{"compound": "N3Zr4", "space_group": "I4/mmm", "method": "linear response in r2SCAN", "electron-phonon coupling λ": 0.75}
{"compound": "Ag3Mn", "space_group": "Cmmm", "system": "(201) slab", "method": "DFT (r2SCAN)", "work function [eV]": 4.37}
{"compound": "KPdTe", "space_group": "Pnma", "method": "DFT (PBEsol)", "volume [Å³/atom]": 30.1}
{"compound": "BiHf2LaO7", "space_group": "Cc", "system": "element: O", "method": "GIPAW in r2SCAN-L, on the structure from r2SCAN", "mean shift of ¹⁷O [ppm]": 342, "largest span of ¹⁷O's shielding [ppm]": 295}
{"compound": "spinel ZnIn2O4", "space_group": "Fd-3m", "method": "hybrid DFT (HSE06)", "calculated band gap [eV]": 2.95}
{"compound": "Ga3SiTiV11", "space_group": "Cm", "system": "(120) slab", "method": "DFT (PBEsol)", "surface energy [J/m2]": 2.48}
{"compound": "Hg3Sb4Sr3", "space_group": "I-43d", "system": "temperature: 300", "method": "Boltzmann equation in r2SCAN", "mean lattice thermal conductivity at 300 K by the Boltzmann equation in r2SCAN [W/(m K)]": 0.43, "lattice thermal conductivity in its worst direction at 300 K by the Boltzmann equation in r2SCAN [W/(m K)]": 0.43, "ratio of the best direction's lattice thermal conductivity to the worst's at 300 K by the Boltzmann equation in r2SCAN": 1.00, "mean width of the phonons, as a share of their frequency, at 300 K by the Boltzmann equation in r2SCAN [%]": 4.25, "share of the lattice thermal conductivity that is tunnelling between modes at 300 K by the Boltzmann equation in r2SCAN [%]": 28.47}
{"compound": "Ga4In2O9", "space_group": "P-3c1", "method": "DFT (r2SCAN)", "volume [Å³/atom]": 10.7}
{"compound": "As3O6Sb", "space_group": "R3c", "method": "DFT (r2SCAN)", "shear modulus [GPa]": 26, "Young's modulus [GPa]": 61}
{"compound": "AlBi4Cs4Ga", "space_group": "Pnma", "system": "(101) slab", "method": "DFT (r2SCAN)", "remark": "perhaps lowered by a distortion", "surface energy [J/m2]": 0.22}
{"compound": "TiNb4O5", "space_group": "P4/mmm", "system": "spin-orbit: if heavy", "method": "isotropic Eliashberg theory in r2SCAN", "superconducting temperature by isotropic Eliashberg theory in r2SCAN, with any correction for spin-orbit coupling [K]": 0.8}
{"compound": "Cu2InGaO4", "space_group": "P-3m1", "system": "temperature: 300", "method": "Boltzmann equation in PET-MAD, on a structure that the potential relaxed and DFT didn't", "mean lattice thermal conductivity at 300 K by the Boltzmann equation in a learned potential [W/(m K)]": 12.14, "lattice thermal conductivity in its best direction at 300 K by the Boltzmann equation in a learned potential [W/(m K)]": 19.23, "lattice thermal conductivity in its worst direction at 300 K by the Boltzmann equation in a learned potential [W/(m K)]": 8.59, "ratio of the best direction's lattice thermal conductivity to the worst's at 300 K by the Boltzmann equation in a learned potential": 2.24, "mean lattice thermal conductivity with one isotope of each element at 300 K by the Boltzmann equation in a learned potential [W/(m K)]": 12.30, "mean width of the phonons, as a share of their frequency, at 300 K by the Boltzmann equation in a learned potential [%]": 3.00}
{"compound": "C2HfOSc2", "space_group": "P-3m1", "method": "Meep, on r2SCAN", "wire-grid extinction ratio at 248 nm [dB]": 38.9, "wire-grid transmittance at 248 nm [%]": 43}
{"compound": "α-tin monoxide", "system": "gap: HSE06, wavelength: 248, period: 100, width: 30, height: 150", "method": "an index that was given by hand", "remark": "with an index that was given by hand", "wire-grid extinction ratio at 248 nm [dB]": 59.8, "wire-grid transmittance at 248 nm [%]": 41, "film's refractive index n at 248 nm": 2.79, "film's extinction coefficient k at 248 nm": 1.63}
{"compound": "full-Heusler Fe2GeTi", "method": "DFT (PBEsol)", "bulk modulus [GPa]": 235}
{"compound": "CuBS2", "space_group": "Pna21", "system": "(210) surface", "method": "DFT (r2SCAN)", "remark": "may be polar", "surface energy [J/m2]": 0.48}
{"compound": "Zn3CoS4", "space_group": "P-43m", "system": "(100) surface", "method": "DFT (r2SCAN)", "surface energy [J/m2]": 0.81}
{"compound": "Br4Cl2GeHf", "space_group": "P1", "system": "gap: HSE06", "method": "the Bethe-Salpeter equation (on r2SCAN's bands)", "binding energy of the lowest singlet exciton by the Bethe-Salpeter equation [eV]": 1.034, "height of the first bright exciton above the lowest singlet [meV]": 0.000, "separation of the lowest singlet from the first that isn't dark [meV]": 0.000, "total oscillator strength of the first bright exciton [per nm³]": 2.74, "best-polarised oscillator strength of the first bright exciton [per nm³]": 8.2, "height of the lowest singlet exciton above the lowest triplet [meV]": 204.2}
{"compound": "Hf3Os2Ru", "space_group": "P4/mmm", "method": "DFT (r2SCAN)", "phonon-limited resistivity at 300 K along the best direction in r2SCAN [μΩ cm]": 4.89, "ratio of the highest to the lowest resistivity by direction in r2SCAN": 1.00, "phonon-limited resistivity at 77 K by Ziman's formula in r2SCAN [μΩ cm]": 0.69, "rise of the phonon-limited resistivity with temperature at 300 K in r2SCAN [% per K]": 0.366, "Drude lifetime of the electrons at 300 K [fs]": 62.1, "plasma energy in r2SCAN [eV]": 4.01}
{"compound": "Be2Co", "space_group": "P-62m", "method": "DFT (r2SCAN)", "density [g/cm³]": 5.14, "energy above competing phases [meV/atom]": 27, "cohesive energy [eV/atom]": 4.30, "states at Fermi level [per eV per atom]": 0.34}
{"compound": "AlBe2LiSe4", "space_group": "I-4", "system": "temperature: 300", "method": "DFT (r2SCAN)", "lattice thermal conductivity along c at 300 K by the Boltzmann equation in r2SCAN [W/(m K)]": 23.37}
{"compound": "HMgPt", "space_group": "P4/mmm", "method": "DFT (r2SCAN)", "density [g/cm³]": 10.53, "energy above competing phases [meV/atom]": 65, "cohesive energy [eV/atom]": 3.80, "states at Fermi level [per eV per atom]": 0.20}
{"compound": "AgO3W", "space_group": "Pm-3m", "system": "(221) slab", "method": "DFT (r2SCAN)", "surface energy [J/m2]": 1.16}
{"compound": "iron diantimonide (FeSb2)", "space_group": "Pnnm", "system": "(010) slab", "method": "DFT (r2SCAN)", "surface energy [J/m2]": 0.80}
{"compound": "zinc tin nitride (ZnSnN2)", "space_group": "P-4m2", "system": "temperature: 300, grain: 20", "method": "DFT (r2SCAN)", "lattice thermal conductivity along c at 300 K by the Boltzmann equation in r2SCAN [W/(m K)]": 51.31}
{"compound": "CdCu2Ga2Hg3Mg2Te10", "space_group": "C2", "system": "temperature: 300", "method": "DFT (r2SCAN)", "lattice thermal conductivity in its best direction at 300 K by the Boltzmann equation in r2SCAN [W/(m K)]": 1.00, "mean lattice thermal conductivity with one isotope of each element at 300 K by the Boltzmann equation in r2SCAN [W/(m K)]": 0.84, "share of the heat-carrying phonons' scattering that is by four-phonon collisions at 300 K by the Boltzmann equation in r2SCAN [%]": 30.9, "free path beyond which half of the heat is carried at 300 K by the Boltzmann equation in r2SCAN [nm]": 9.9, "lattice thermal conductivity along a at 300 K by the Boltzmann equation in r2SCAN [W/(m K)]": 0.98, "lattice thermal conductivity along b at 300 K by the Boltzmann equation in r2SCAN [W/(m K)]": 0.51}
{"compound": "tristrontium silicate (Sr3SiO5)", "space_group": "P4/ncc", "method": "r2SCAN0", "calculated least direct gap [eV]": 6.84, "density [g/cm³]": 4.79, "energy above competing phases [meV/atom]": 6}
{"compound": "TiV5N3", "space_group": "Cm", "method": "DFT (r2SCAN)", "calculated band gap [eV]": 0.00}
{"compound": "BeHf3Sb3Ti2", "space_group": "P63/mcm", "system": "NM calculation", "method": "r2SCAN+rVV10", "shear modulus [GPa]": 91.5, "Young's modulus [GPa]": 224}
{"compound": "Pb2Ni3O8", "space_group": "C2/m", "system": "(110) surface, no spin", "method": "r2SCAN+U", "surface energy [J/m2]": 0.84}
{"compound": "nitrogen trifluoride (NF3)", "space_group": "P63", "method": "r2SCAN+rVV10", "formation energy [eV/atom]": -0.57}
{"compound": "lead metaniobate (PbNb2O6)", "space_group": "Pbcn", "system": "temperature: 300", "method": "hybrid DFT (HSE06)", "lattice thermal conductivity in HSE06 at 300 K in the best direction [W/(m K)]": 2.26, "mean lattice thermal conductivity with one isotope of each element at 300 K by the Boltzmann equation in HSE06 [W/(m K)]": 1.61, "share of the heat-carrying phonons' scattering that is by four-phonon collisions at 300 K by the Boltzmann equation in HSE06 [%]": 11.7, "free path beyond which half of the heat is carried at 300 K by the Boltzmann equation in HSE06 [nm]": 3.7, "lattice thermal conductivity along a at 300 K by the Boltzmann equation in HSE06 [W/(m K)]": 1.31, "lattice thermal conductivity along b at 300 K by the Boltzmann equation in HSE06 [W/(m K)]": 1.22}